Simulation summary

crystal, space group, case, experimental value, functional, result
SrCa2Cr2O7, "Cmcm, orthorhombic", -, -, r2SCAN+U, theoretical least direct gap 0.79 eV
Au2RuO3, "P6/mmm, hexagonal", -, -, r²SCAN, formation energy -0.44 eV per atom
CsRb2I2, "P-3m1, trigonal", (01-13) slab, -, r2SCAN+rVV10, surface energy 0.15 J/m²
Pd11Ag3Si6, "Pmc2_1, orthorhombic", spin polarisation off, -, r²SCAN, density 9.42 g/cm³; cohesive energy 4.62 eV/atom; states at Fermi level 0.221 per eV per atom
KMnTe2, I-4m2, -, -, r²SCAN, density 4.31 g/cm³; energy above competing phases 127 meV/atom; cohesive energy 2.90 eV/atom; states at Fermi level 0.38 per eV per atom
Mg3NiSb, P-3m1, -, -, r2SCAN+rVV10, volume 21.1 Å³ per atom
nickel orthotellurate, "R3, rhombohedral", -, -, r2SCAN+U, magnetic moment 0.00 μB per atom
BeThN2, "I-42d, tetragonal", (301) slab, -, r²SCAN, surface energy 0.20 J/m²
V5Si3, I4/mcm, -, formation enthalpy -395 kJ/mol, r²SCAN, formation energy -0.62 eV per atom
Ba3Sn3N4, "P-1, triclinic", -, -, r²SCAN, magnetic moment 0.00 μB per atom
ReIr2, I41/amd, -, -, r²SCAN, magnetic moment 0.00 μB per atom
Pd4Te, "Fdd2, orthorhombic", -, -, r²SCAN, bulk modulus 136 GPa
InTa3N6, "C2/m, monoclinic", -, -, r²SCAN, density 9.37 g/cm³; energy above competing phases 72 meV/atom; cohesive energy 6.47 eV/atom
Zr3O5(O2), "Immm, orthorhombic", -, -, r2SCAN+rVV10, density 5.86 g/cm³; energy above competing phases 278 meV/atom; cohesive energy 6.94 eV/atom
Cr3Zn3C, Fd-3m, "double counting: fixed, bands: pbesol, kelvin: 600", -, "PBEsol+DMFT at 600 K with a fixed double counting, paramagnetic", paramagnet's gap by DMFT 0.0 eV; paramagnet's largest lasting local moment along one axis by DMFT 1.46 μB; largest instantaneous local moment along one axis by DMFT 2.50 μB
TiAuP, "P2_1/m, monoclinic", -, -, r2SCAN+rVV10, volume 16.3 Å³ per atom